formula  symmetry  method  result
Al5As3P2  R3m  MACE-MPA-0 (machine-learned potential)  VRH shear modulus G 37.92 GPa; aggregate Young's modulus Y (VRH) 99.61 GPa; elastic stiffness c11 148.2 GPa; elastic stiffness c12 63.53 GPa; elastic stiffness c13 54.58 GPa; elastic stiffness c33 158.4 GPa
CrGeN2  P63/mmc  PET-OMat-S (machine-learned potential)  VRH shear modulus G 125.7 GPa; aggregate Young's modulus Y (VRH) 305.1 GPa; elastic stiffness c11 319.0 GPa; elastic stiffness c12 103.5 GPa; elastic stiffness c13 76.49 GPa; elastic stiffness c33 462.1 GPa
K2LiNaO4Zn2  Cm  DFT (PBEsol)  VRH shear modulus G 24.39 GPa; aggregate Young's modulus Y (VRH) 59.97 GPa; Poisson's ratio (Hill) 0.229; aggregate compressional wave velocity VP 4.446 km/s; transverse sound velocity vt of the polycrystalline aggregate 2.635 km/s
Na2SSe  P63mc  DFT (LDA)  VRH shear modulus G 14.76 GPa; aggregate Young's modulus Y (VRH) 38.18 GPa; maximum zone-centre phonon frequency ω_max of the modelled cell 344.0 cm^-1; excess enthalpy over a mechanical mixture of P63/mmc NaSe and P63/mmc NaS 11.48 meV/atom; Poisson's ratio (Hill) 0.293; aggregate compressional wave velocity VP 4.110 km/s
BiNbOs  F-43m  PET-OMat-S (machine-learned potential)  VRH shear modulus G 57.34 GPa; aggregate Young's modulus Y (VRH) 153.4 GPa; elastic stiffness c11 245.4 GPa; elastic stiffness c12 114.0 GPa; elastic stiffness c44 52.36 GPa; Poisson's ratio (Hill) 0.338
GaO2Pd  P63/mmc  SevenNet-l3i5 (machine-learned potential)  VRH shear modulus G 54.82 GPa; aggregate Young's modulus Y (VRH) 147.3 GPa; elastic stiffness c11 211.6 GPa; elastic stiffness c12 93.39 GPa; elastic stiffness c13 112.3 GPa; elastic stiffness c33 438.4 GPa
Al6CuLa2Si  P4mm  DFT (PBEsol)  VRH shear modulus G 38.43 GPa; aggregate Young's modulus Y (VRH) 99.99 GPa; elastic stiffness c11 122.9 GPa; elastic stiffness c12 51.99 GPa; elastic stiffness c13 72.68 GPa; elastic stiffness c33 114.8 GPa
BaCaLa2Ir  P4/mmm  PET-OMAD-S (machine-learned potential)  VRH shear modulus G 18.55 GPa; aggregate Young's modulus Y (VRH) 47.47 GPa; elastic stiffness c11 87.09 GPa; elastic stiffness c12 28.58 GPa; elastic stiffness c13 13.67 GPa; elastic stiffness c33 52.29 GPa
Be4CN8Si3  C2  PET-MAD-S 1.6 (machine-learned potential)  VRH shear modulus G 169.9 GPa; aggregate Young's modulus Y (VRH) 412.9 GPa; maximum zone-centre phonon frequency ω_max of the modelled cell 1067 cm^-1; Poisson's ratio (Hill) 0.215; aggregate compressional wave velocity VP 12.19 km/s; transverse sound velocity vt of the polycrystalline aggregate 7.348 km/s
AlNbO4 (aluminum orthoniobate)  I-4m2  PET-OMat-S (machine-learned potential)  VRH shear modulus G 62.12 GPa; aggregate Young's modulus Y (VRH) 166.1 GPa; elastic stiffness c11 330.1 GPa; elastic stiffness c12 112.4 GPa; elastic stiffness c13 114.1 GPa; elastic stiffness c33 216.9 GPa
GaMg5Sn  P4/mmm  PET-OMAD-S (machine-learned potential)  VRH shear modulus G 16.19 GPa; aggregate Young's modulus Y (VRH) 42.97 GPa; elastic stiffness c11 70.81 GPa; elastic stiffness c12 19.13 GPa; elastic stiffness c13 34.42 GPa; elastic stiffness c33 54.87 GPa
Al3NiRhRu  P4mm  SevenNet-l3i5 (machine-learned potential)  VRH shear modulus G 55.12 GPa; aggregate Young's modulus Y (VRH) 151.3 GPa; elastic stiffness c11 278.3 GPa; elastic stiffness c12 170.8 GPa; elastic stiffness c13 159.6 GPa; elastic stiffness c33 249.2 GPa
Ge2NbW  P-6m2  PET-OMAD-S (machine-learned potential)  VRH shear modulus G 73.14 GPa; aggregate Young's modulus Y (VRH) 192.7 GPa; elastic stiffness c11 206.6 GPa; elastic stiffness c12 129.0 GPa; elastic stiffness c13 169.5 GPa; elastic stiffness c33 310.7 GPa
RbKNa2Se2  P4mm  DFT (PBEsol)  VRH shear modulus G 11.34 GPa; aggregate Young's modulus Y (VRH) 28.93 GPa; elastic stiffness c11 40.23 GPa; elastic stiffness c12 6.70 GPa; elastic stiffness c13 16.30 GPa
Ca3GeO8SiSr  C2  MACE-MPA-0 (machine-learned potential)  VRH shear modulus G 41.18 GPa; aggregate Young's modulus Y (VRH) 107.0 GPa; maximum zone-centre phonon frequency ω_max of the modelled cell 857.7 cm^-1; excess enthalpy over a mechanical mixture of F222 Sr4SiGeO8 and F222 Ca4SiGeO8 3.351 meV/atom; Poisson's ratio (Hill) 0.300; aggregate compressional wave velocity VP 6.363 km/s
MgPt2Ti2  Immm  PET-OMat-S (machine-learned potential)  VRH shear modulus G 41.04 GPa; aggregate Young's modulus Y (VRH) 112.3 GPa; Poisson's ratio (Hill) 0.369; aggregate compressional wave velocity VP 4.456 km/s; transverse sound velocity vt of the polycrystalline aggregate 2.032 km/s; θD^el 264.9 K
CuFPSr  P4/nmm  PET-MAD-S 1.6 (machine-learned potential)  VRH shear modulus G 33.74 GPa; aggregate Young's modulus Y (VRH) 87.97 GPa; elastic stiffness c11 126.0 GPa; elastic stiffness c12 44.03 GPa; elastic stiffness c13 59.76 GPa; elastic stiffness c33 94.66 GPa
AlGa2O6Rb3  C2/m  MACE-MPA-0 (machine-learned potential)  VRH shear modulus G 55.08 GPa; aggregate Young's modulus Y (VRH) 140.1 GPa; Poisson's ratio (Hill) 0.272; aggregate compressional wave velocity VP 5.710 km/s; transverse sound velocity vt of the polycrystalline aggregate 3.196 km/s; θD^el 446.9 K
AsNb2P  Pmc21  PET-OMAD-S (machine-learned potential)  VRH shear modulus G 71.37 GPa; aggregate Young's modulus Y (VRH) 183.7 GPa; Poisson's ratio (Hill) 0.287; aggregate compressional wave velocity VP 5.739 km/s; transverse sound velocity vt of the polycrystalline aggregate 3.137 km/s; θD^el 407.5 K
AgAlO2 (silver aluminium oxide)  I-42d  DFT (PBEsol)  VRH shear modulus G 14.62 GPa; aggregate Young's modulus Y (VRH) 42.25 GPa; relative energy E_rel (reference: R-3m structure) 138.2 meV/atom; Poisson's ratio (Hill) 0.445; aggregate compressional wave velocity VP 5.158 km/s
FrKAg2Te2  P-3m1  PET-MAD-S 1.6 (machine-learned potential)  VRH shear modulus G 13.38 GPa; aggregate Young's modulus Y (VRH) 33.78 GPa; elastic stiffness c11 57.46 GPa; elastic stiffness c12 24.84 GPa; elastic stiffness c13 10.44 GPa; elastic stiffness c33 27.34 GPa
Hg2SeTe5Zn4  P3m1  DFT (PBEsol)  VRH shear modulus G 19.28 GPa; aggregate Young's modulus Y (VRH) 50.99 GPa; elastic stiffness c11 73.60 GPa; elastic stiffness c12 37.28 GPa; elastic stiffness c13 29.29 GPa; elastic stiffness c33 93.53 GPa
Cu4K4SSe3  Imm2  PET-MAD-S 1.6 (machine-learned potential)  VRH shear modulus G 25.23 GPa; aggregate Young's modulus Y (VRH) 62.24 GPa; maximum zone-centre phonon frequency ω_max of the modelled cell 278.6 cm^-1; excess enthalpy over a mechanical mixture of P63/mmc KCuSe and P63/mmc KCuS 5.169 meV/atom; Poisson's ratio (Hill) 0.234; aggregate compressional wave velocity VP 4.269 km/s
Al3As5Ga2  R3m  MACE-MPA-0 (machine-learned potential)  VRH shear modulus G 34.47 GPa; aggregate Young's modulus Y (VRH) 89.94 GPa; elastic stiffness c11 133.2 GPa; elastic stiffness c12 55.04 GPa; elastic stiffness c13 43.51 GPa; elastic stiffness c33 139.3 GPa
BrI4Li5  I4/mmm  DFT (PBEsol)  VRH shear modulus G 15.08 GPa; aggregate Young's modulus Y (VRH) 37.12 GPa; elastic stiffness c11 43.99 GPa; elastic stiffness c12 12.27 GPa; elastic stiffness c13 13.26 GPa
Ag3AsS2Te2  C2  MACE-MPA-0 (machine-learned potential)  VRH shear modulus G 7.94 GPa; aggregate Young's modulus Y (VRH) 22.07 GPa; Poisson's ratio (Hill) 0.390; aggregate compressional wave velocity VP 2.842 km/s; transverse sound velocity vt of the polycrystalline aggregate 1.208 km/s; θD^el 134.9 K
GaAlO3  R-3  DFT (PBEsol)  VRH shear modulus G 117.2 GPa; aggregate Young's modulus Y (VRH) 300.7 GPa; elastic stiffness c11 422.4 GPa; elastic stiffness c12 166.4 GPa; elastic stiffness c13 125.4 GPa
BIn3Sb4  I-42m  DFT (PBEsol)  VRH shear modulus G 26.64 GPa; aggregate Young's modulus Y (VRH) 68.30 GPa; elastic stiffness c11 76.97 GPa; elastic stiffness c12 38.91 GPa; elastic stiffness c13 40.48 GPa; elastic stiffness c33 75.88 GPa
ScCu3Al2O6  P-3m1  DFT (PBEsol)  VRH shear modulus G 64.22 GPa; aggregate Young's modulus Y (VRH) 170.7 GPa; elastic stiffness c11 247.2 GPa; elastic stiffness c12 78.62 GPa; elastic stiffness c13 105.8 GPa
HgCdSTe  P3m1  PET-OMAD-S (machine-learned potential)  VRH shear modulus G 6.89 GPa; aggregate Young's modulus Y (VRH) 19.71 GPa; elastic stiffness c11 63.43 GPa; elastic stiffness c12 40.77 GPa; elastic stiffness c13 35.90 GPa; elastic stiffness c33 75.63 GPa
As4CaSr7  C2/m  DFT (PBEsol)  VRH shear modulus G 25.27 GPa; aggregate Young's modulus Y (VRH) 60.89 GPa; maximum zone-centre phonon frequency ω_max of the modelled cell 203.7 cm^-1; excess enthalpy over a mechanical mixture of I4/mmm Sr2As and I4/mmm Ca2As -7.348 meV/atom; Poisson's ratio (Hill) 0.205; aggregate compressional wave velocity VP 3.994 km/s
LaPtRhY  Amm2  PET-MAD-S 1.6 (machine-learned potential)  VRH shear modulus G 24.78 GPa; aggregate Young's modulus Y (VRH) 66.99 GPa; Poisson's ratio (Hill) 0.352; aggregate compressional wave velocity VP 3.368 km/s; transverse sound velocity vt of the polycrystalline aggregate 1.611 km/s; θD^el 190.1 K